Relaxed structures from a DFT study of a free-standing (0001) film of 6 cation layers cut from wurtzite (P63mc) GaN; 2×2 cell, with 4 × (Cl⁻ added on the positive face and H⁺ added on the negative face) per 35 Å² cell

They can include metastable forms, forms that only their symmetry keeps from distorting, and reference structures, such as a clean host or a free molecule. Many lattices were held, and may come from another functional. Learned potentials proposed many of the starting structures, and made any amorphous part.

A film (4 Cl, 24 Ga, 4 H and 24 N atoms), relaxed in r2SCAN+rVV10:
56
Lattice="6.3693 0 0 3.1847 5.516 0 0 0 30.5" pbc="T T F"
H 3.189 1.835 6.984
H 6.373 1.835 6.984
H 4.781 4.593 6.984
H 7.966 4.593 6.984
N 3.189 1.835 8.007
N 6.373 1.835 8.007
N 4.781 4.593 8.007
N 7.966 4.593 8.007
Ga 1.596 0.916 8.672
Ga 4.781 0.916 8.672
Ga 3.189 3.674 8.672
Ga 6.373 3.674 8.672
N 1.596 0.917 10.569
N 4.78 0.917 10.569
N 3.188 3.675 10.569
N 6.373 3.675 10.569
Ga 3.188 1.837 11.288
Ga 6.373 1.837 11.288
Ga 4.78 4.595 11.288
Ga 7.965 4.595 11.288
N 3.188 1.837 13.186
N 6.372 1.837 13.186
N 4.78 4.595 13.186
N 7.965 4.595 13.186
Ga 1.595 0.918 13.898
Ga 4.78 0.918 13.898
Ga 3.187 3.676 13.898
Ga 6.372 3.676 13.898
N 1.594 0.919 15.797
N 4.779 0.919 15.797
N 3.187 3.677 15.797
N 6.371 3.677 15.797
Ga 3.186 1.838 16.509
Ga 6.371 1.838 16.509
Ga 4.779 4.596 16.509
Ga 7.963 4.596 16.509
N 3.186 1.839 18.409
N 6.37 1.839 18.409
N 4.778 4.597 18.409
N 7.963 4.597 18.409
Ga 1.593 0.92 19.122
Ga 4.778 0.92 19.122
Ga 3.186 3.678 19.122
Ga 6.37 3.678 19.122
N 1.592 0.92 21.019
N 4.777 0.92 21.019
N 3.185 3.678 21.019
N 6.369 3.678 21.019
Ga 3.184 1.839 21.788
Ga 6.369 1.839 21.788
Ga 4.777 4.597 21.788
Ga 7.961 4.597 21.788
Cl 1.593 2.756 23.516
Cl 4.777 2.756 23.516
Cl 3.185 5.514 23.516
Cl 6.37 5.514 23.516
